Formula, System, Method, Wiberg bond order of the new In–Cl bond
second intermediate state on the reaction path for In–As bond rupture by HCl in water-solvated In(OH)2(H2O)-AsH2 (cluster model for InAs), "3 further explicit waters, etchant at 1 mol/L, its parts already together, a path on which the metal first binds the new group; at this point: with the bond whole and a new group other than water on the metal", ωB97M-V/SMD//B3LYP-D4, 0.60